First-principles data

- In3Ga3Al2Sb8 (Cm, No. 8): WC (remark: doubtful: it includes the strain energy of another functional's geometry) ΔEf -0.10 eV/atom
- CoNiB2 (Amm2, No. 38): GGA-PBEsol ΔEf -0.38 eV/atom
- Ga3AlIn2Sb6 (Cm, No. 8): r²SCAN ΔEf 0.04 eV/atom
- Fe3Ni5 (P2/m, No. 10): PET-OMat-S (machine-learned potential) ΔEf -0.02 eV/atom
- Ge3C (P-6m2): GGA-PBE ΔEf 0.58 eV/atom
- GaAlNAs (R3m, No. 160): r2SCAN+D3(BJ) (remark: doubtful: it includes the strain energy of another functional's geometry) ΔEf -0.38 eV/atom
- SnSi2Ge3 (Imm2, No. 44): LDA (remark: doubtful: it includes the strain energy of another functional's geometry) ΔEf 0.06 eV/atom
- Ge3Sn3N8 (P-6): PET-MAD-S 1.6 (machine-learned potential) ΔEf 0.05 eV/atom